Simulation summary

Calculations on SnNb(PO$_{4}$)$_{2}$ [C2/m] with r²SCAN yield an elastic constant (C46) of -15.4 GPa.
With HSE06, we obtain for cesium gallium sulfide (CsGa$_{3}$S$_{5}$) [P2$_{1}$/c] a theoretical band gap of 4.0 eV.
With HSE06, we obtain for N$_{3}$S$_{3}$F$_{3}$ [R$\bar{3}$] a theoretical least direct gap of 5.51 eV and a theoretical band gap with spin-orbit coupling of 5.46 eV.
Calculations on KCa(NH$_{2}$)$_{3}$ [P2$_{1}$/c] with r²SCAN yield a r2SCAN gap without the coupling of 2.74 eV.